K2LaAcTe4 [P2/m]; r2SCAN+rVV10; electron effective mass at 13° from the a axis 0.52 m₀; electron effective mass along b 0.58 m₀; conduction-band effective mass at 13° from the normal to the (001) plane 0.70 m₀
BeInAlS4 [I-4, no. 82]; r2SCAN; effective mass of electrons in the (001) plane 0.27 m₀; electron effective mass along the c axis 0.47 m₀
C9H10N4O4 [P-1, no. 2]; r2SCAN+rVV10; effective mass of electrons along the crystallographic a axis 1.5 m₀; electron effective mass at 20° from the b axis 19 m₀
ZnAl2TeSe3 [P1, no. 1]; r2SCAN+rVV10; electron effective mass at 6° from [110] 0.18 m₀; electron effective mass at 2° from [1−10] 0.30 m₀; conduction-band effective mass at 5° from the normal to the (001) plane 0.42 m₀
FrAlP2S7 [C2]; r2SCAN+rVV10; effective electron mass at 15° to the a* axis 0.73 m₀; effective mass m_n* for electrons 15° away from the c axis 2.7 m₀; electron effective mass along b 3.0 m₀
Ba4Cr2NbS9 [P321]; r2SCAN; effective mass of electrons in the (001) plane 44 m₀; electron effective mass along the c axis 0.96 m₀
TbAg(C2O4)(SO4)·H2O [C2/m]; r2SCAN+rVV10; electron effective mass along b 6.6 m₀; electron effective mass along the c axis 6.9 m₀
GeS [P2_1/m, no. 11]; r2SCAN+rVV10; conduction-band effective mass along the bc-plane normal 0.15 m₀; electron effective mass along b 0.15 m₀; electron effective mass along the c axis 1.1 m₀
CsVH2Cl8 [C2/m, no. 12]; r2SCAN+rVV10; effective mass of electrons along the crystallographic a axis 2.9 m₀; electron effective mass along b 3.1 m₀; effective electron mass along c* 35 m₀
C6H14S2Te [P-1, no. 2]; r2SCAN+rVV10; electron effective mass at 2° from the b axis 0.54 m₀; effective mass m_n* for electrons 6° away from the c axis 3.6 m₀; effective electron mass at 5° to the a* axis 9.0 m₀
Rb3Np2PuS6 [C2/m, no. 12]; r2SCAN+rVV10; electron effective mass along b 2.1 m₀; effective mass of electrons along the crystallographic a axis 4.3 m₀; effective electron mass along c* 46 m₀
AgCuInF6 [C2/c, no. 15]; r2SCAN; electron effective mass along b 24 m₀
Rb2LaDySe4 [P2/m, no. 10]; r2SCAN+rVV10; electron effective mass along b 0.55 m₀; electron effective mass at 2° from the a axis 0.56 m₀; conduction-band effective mass at 2° from the normal to the (001) plane 0.77 m₀
C13H15AlN2 [P-1, no. 2]; r2SCAN+rVV10; effective mass m_n* for electrons 15° away from the c axis 2.5 m₀; electron effective mass at 2° from the b axis 12 m₀; effective electron mass at 2° to the a* axis 15 m₀
BiRu2O6 [P-31m]; r2SCAN; effective mass of electrons in the (001) plane 1.2 m₀; electron effective mass along the c axis 4.0 m₀
KZnScF6 [Imma, no. 74]; r2SCAN; effective mass of electrons along the crystallographic a axis 0.61 m₀; electron effective mass along the c axis 0.63 m₀; electron effective mass along b 0.64 m₀